Calculated properties

Compound; System; Method; Remark; Segregation energy from the same sort of site in bulk NiAl (negative if bound) (most stable site) [eV]
Ti substituting for Al at the Σ3 (111)[1-10] symmetric tilt grain boundary in CsCl-type NiAl; 1.76 at/nm² of solute; r2SCAN; not checked against measurements; -0.36